cubic aluminum arsenide, -2% uniaxial strain parallel to [111]
functional: DFT (PBE)
hole effective mass m_h* harmonically averaged over directions: 0.232 m0
strain energy: 3.689 meV atom⁻¹
uniaxial stress (tension positive): -2.456 GPa